Ta-V-Ru compound Ta$_{6}$VRu (space group I4/mmm), point defect Ag$_{\mathrm{Ru}}$, sublattice concentration 1/4 by DFT-r2SCAN → electronic density of states near the Fermi level (within about 0.4 eV) 0.928 states/eV per atom
zinc-blende AlP (space group F-43m) by DFT-HSE06 → calculated maximum bandgap in the neighbourhood of the Fermi energy 2.356 eV, calculated highest occupied to lowest unoccupied eigenvalue gap 2.356 eV; vs experiment: band gap = 2.5 eV (300 K)
Co-Al-Ga compound Co$_{6}$Al$_{5}$Ga$_{3}$ (space group Pm) by DFT-HSE06 (remark: doubtful: it includes the strain energy of another functional's geometry) → ΔE$_{mix}$ vs. R$\bar{3}$m Co$_{3}$Ga$_{4}$ and R$\bar{3}$m Co$_{3}$Al$_{4}$ -13.05 meV atom⁻¹
Sr-Ca-Al compound Sr$_{3}$CaAl$_{8}$ (space group P3m1), point defect Pb$_{\mathrm{Al}}$ (site 1 of 4), sublattice concentration 1/24 by r2SCAN+SOC → electronic density of states near the Fermi level (within about 0.4 eV) 0.459 states/eV per atom
HfTa4C5 (space group I4/m), B substituting for C (next to 2 Hf and 4 Ta), 1 in 15 by DFT-HSE06 → electronic density of states near the Fermi level (within about 0.4 eV) 0.245 states/eV per atom
BaPdGe$_{2}$ (barium palladium germanide) (space group R$\bar{3}$m) by DFT-r2SCAN → ΔH$_{f}$ -0.67 eV atom⁻¹
Ru2Ni3CuAl6 (space group P4mm), neutral Cu-on-Ru antisite (site 2 of 2), 48-atom cell by DFT-r2SCAN → avg. 1NN radial relaxation around the defect (+ outward, − inward) 0.016 Å, maximum change in position of a host atom 0.073 Å
Hf-Zr-Rh compound Hf$_{2}$Zr$_{3}$Rh$_{3}$ (space group Immm), (100) slab, 5.1 Å slab by DFT-PBEsol → mean distance to the closest neighbouring atom 2.611 Å, height difference between the highest and lowest nuclei in the film 3.420 Å, closest atom–atom distance 2.515 Å